DFT results

formula, space group, case, functional, remark, result
silicon, "Fd-3m, cubic", "W on an interstitial site at the Shockley partial with a 90° angle between Burgers vector and dislocation line, Burgers vector 1/6⟨112⟩, line along ⟨110⟩, glide plane (111), core structure: glide set, with the single-period reconstruction, one defect per 15.4 Å of line", r2SCAN meta-GGA, this method missed its lab check, "binding energy to the dislocation (positive if they attract, charge 0) 0.78 eV; binding energy to the dislocation (positive if they attract, charge +1) 0.75 eV"
zinc-blende GaAs, F-43m, "O on As's site next to Sn on Ga's site, charge +1, spin 1/2, about C3v symmetry, nucleus: As with 3 Ga at 2.46 to 2.47 Å and 1 Sn at 2.61 Å, 2.61 Å from the atom with the most spin, mean of 3 alike", HSE06 hybrid DFT, this charge is never the stable one, quadrupole coupling eQVzz/h of ⁷⁵As 69.3 MHz; field-gradient asymmetry η 0.05; net spin on the atom (in its Voronoi cell) 0.084 electrons; net s spin on the atom (in its PAW sphere) 0.001 electrons; net p spin on the atom (in its PAW sphere) 0.042 electrons; net d spin on the atom (in its PAW sphere) 0.001 electrons
2H-aluminum nitride, -, "Y-N pair (Y_Al–N_i), charge -3, atom: Y with 5 N at 2.13 to 2.40 Å, part of the defect", PBEsol ΔSCF on r²SCAN geometries, "such values missed their lab check, which had only other elements", core-level Y 3d binding-energy shift (relative to Y on Al's site at charge 0) -1.82 eV
rutile tin dioxide, "P42/mnm, tetragonal", "Au dopant on a Sn site (Au_Sn), charge 0, spin 1/2, about C2h symmetry, nucleus: Sn with 6 O at 2.02 to 2.07 Å, 3.75 Å from the atom with the most spin, mean of 2 alike", HSE06 hybrid DFT, -, net spin on the atom (in its Voronoi cell) 0.002 electrons; net p spin on the atom (in its PAW sphere) 0.001 electrons; net d spin on the atom (in its PAW sphere) 0.003 electrons; net f spin on the atom (in its PAW sphere) 0.001 electrons
vapor-phase conversion of HfCl4 to Hf(CH3C(O)O)Cl3 by protonolysis with CH3C(O)OH (byproduct HCl), -, -, ωB97X-D3(BJ), -, reaction entropy at 298 K and 1 bar -6.6 J/(mol K); zero-point contribution to the reaction enthalpy -12.7 kJ/mol
monoclinic ZrO2, P21/c, "Si on Zr's site next to interstitial O, charge -1, spin 1/2, about C1 symmetry, nucleus: O with 1 Si at 1.63 Å and 1 Zr at 2.26 Å, part of the defect and with the most spin", DD-PBE0 on HSE06 geometries, this charge is never the stable one, isotropic ¹⁷O hyperfine coupling a -87.7 MHz; axial ¹⁷O hyperfine coupling b (A∥ = a + 2b) -78.5 MHz; quadrupole coupling eQVzz/h of ¹⁷O -6.45 MHz; net spin on the atom (in its Voronoi cell) 0.466 electrons
Mo3Al, Pm-3n, "Cr3Si-type structure, in shear on (011) along [100], other stresses relaxed", RPBE, -, true shear stress (at 21% shear strain) 18.5 GPa; true shear stress (at 24.5% shear strain) 20.3 GPa; true shear stress (at 28% shear strain) 21.6 GPa; true shear stress (at 31.5% shear strain) 21.9 GPa; true shear stress (at 35% shear strain) 21.1 GPa
AgCl(100), -, "reaction Ag* + TMEDA(g) → Ag(TMEDA)* (TMEDA = tetramethylethylenediamine) at a top Ag atom (originally bonded to 4 Cl), 1.81 nm² cell", RPBE//r²SCAN+rVV10, "not checked against measurements; the whole slab distorted, so it may not be the real surface", reaction energy of the ligand's uptake 0.37 eV
4H-silicon carbide, -, "Mg-Ti pair (Mg_Si–Ti_Si), 4H polytype, charge -1, spin 1/2, on the quasi-cubic site of Si and the quasi-cubic site of Si, about C1 symmetry, nucleus: Si with 4 C at 1.85 to 1.88 Å, 1.85 Å from the atom with the most spin", r²SCAN on HSE06 geometries, the isotropic part lacks core polarization, isotropic ²⁹Si hyperfine coupling a 27.0 MHz; axial ²⁹Si hyperfine coupling b (A∥ = a + 2b) 0.79 MHz
SiO2/4H-SiC stack with (0001) and (000-1) interfaces, -, Si atom (bonded to 2 O at 1.56 to 1.59 Å and 1 C at 1.79 Å; 2.1 Å from the defect's centre; 1.0 Å into the amorphous SiO2 from the interface at the C face (000-1) of 4H-SiC) at an O vacancy (charge +2; 2.5 Å into the amorphous SiO2 from the interface at the C face (000-1) of 4H-SiC) in a stack, HSE06 hybrid DFT, one small model of the interface; atoms move off their sites, intrinsic-atomic-orbital (IAO) charge of Si (ground state) 1.63 e
non-crystalline Ga2O3, -, "O atom (bonded to 3 Ga at 1.86 to 2.00 Å), pristine structure from quench run 7", LAK on r²SCAN geometries, such values missed their lab check; a learned potential made the glass, quadrupole coupling C_Q of ¹⁷O 5.98 MHz
"indium gallium oxide (amorphous, 1 In per 1 Ga)", -, "In atom (neighbours O at 2.04, 2.09, 2.13, 2.14 and 2.18 Å; nearest metal Ga at 2.94 Å; 4.82 Å from the defect) at an O vacancy holding one H (charge 0; as H on metal; the missing O was bonded to 2 In and 1 Ga; nearest metals Ga at 2.0 Å, In at 2.0 Å, In at 2.1 Å, In at 3.7 Å and Ga at 3.7 Å)", r2SCAN meta-GGA, not checked against measurements; a learned potential made the glass; it may ionize in a larger cell; this method's Ga and In couplings were 30 to 70% too small in two measured radicals; the isotropic part lacks core polarization; this form is never the stable one in HSE06, isotropic ¹¹⁵In hyperfine coupling 117 MHz; principal ¹¹⁵In hyperfine value (smallest in size) 116 MHz; principal ¹¹⁵In hyperfine value (middle in size) 116 MHz; principal ¹¹⁵In hyperfine value (largest in size) 119 MHz
α-quartz silica, -, "Ir interstitial (Ir_i), charge 0, spin 1/2, about C1 symmetry, nucleus: Ir with 2 O at 1.97 to 2.11 Å and 1 Si at 2.25 Å, part of the defect and with the most spin", PBEsol on HSE06 geometries, -, net spin on the atom (in its Voronoi cell) 0.830 electrons
rhombohedral perovskite LAO, -, Ca dopant on an Al site (Ca_Al), DD-RSH-CAM, -, "distance from the Ca atom to its nearest neighbour, O (charge +1) 2.11 Å; displacement of the Ca atom from the lattice site (charge +1) 0.09 Å; distance from the Ca atom to its nearest neighbour, O (charge 0) 2.11 Å; displacement of the Ca atom from the lattice site (charge 0) 0.06 Å; distance from the Ca atom to its nearest neighbour, O (charge -1) 2.12 Å; displacement of the Ca atom from the lattice site (charge -1) 0.00 Å"
O vacancy with Mg in place of Hf beside it near the interface of amorphous HfO2 on amorphous In2O3, -, 0.6 Å from interface 1 on the amorphous In2O3 side, HSE06 hybrid DFT, one site in one model; this method missed its lab check, isotropic In-115 hyperfine coupling of the atom with the most spin (charge state -1) 3421.8 MHz
reaction of SiF3(N(SiH3)2) with CH3COOH in water to give SiF3(OC(O)(CH3)) and SiH3(NHSiH3), -, "in pure water, 1 M undissociated molecules, continuum solvation only", ωB97M-V/C-PCM//B3LYP-D4, checked against only a few measurements, Gibbs energy of reaction at 25 °C -2.3 kJ/mol